1. InGa2B2As5 (R3m): GGA-PBEsol lowest zone-centre optic mode frequency (negative when imaginary) 33.37 1/cm
2. GeSi8C (R3m, no. 160), on the lattice of SnSi8C: GGA-PBEsol lowest zone-centre optic mode frequency (negative when imaginary) 71.52 1/cm